Computed values

We ran DFT (PBEsol) on MgCdZnWO₆ in No. 146 and found that its static εr is 25.